r2SCAN meta-GGA run on monoclinic Sr3CdTa2O9 [C2] finished: Cd 4d electron count per atom (filled states) = 9.9, centroid of the occupied Cd 4d PDOS (E_VBM = 0) = -6.13 eV, Ta 5d electron count per atom (filled states) = 2.4, centroid of the occupied Ta 5d PDOS (E_VBM = 0) = -3.44 eV, O 2p electron count per atom (filled states) = 5.1, centroid of the occupied O 2p PDOS (E_VBM = 0) = -1.99 eV
r2SCAN meta-GGA run on rhombohedral ScNi4Ga2Al [R-3m] finished: Sc 3d electron count per atom (filled states) = 2.0, centre of gravity of the occupied Sc 3d states with respect to the Fermi energy = -2.79 eV, Ni 3d electron count per atom (filled states) = 8.9, centre of gravity of the occupied Ni 3d states with respect to the Fermi energy = -2.20 eV, Ga 4s electron count per atom (filled states) = 1.2, centre of gravity of the occupied Ga 4s states with respect to the Fermi energy = -7.58 eV